Simulation summary

Q: What does r2SCAN meta-GGA give for the (10-13)[1-210] symmetric tilt grain boundary in hcp Ru (pulled along its normal at 0 K with the lateral lattice held, 44-site bicrystal 2.7 Å across at its narrowest with boundaries 13 Å apart, 450 eV cutoff, strain counted from the clean bicrystal's length)?
A: The distance between the Ru-Ru neighbours that the load stretches most (at the highest stress) is 3.06 Å, the radius of the largest void, to the nearest nucleus (at the highest stress) is 2.1 Å and the largest lateral slip between neighbouring atoms (at the highest stress) is 0.1 Å.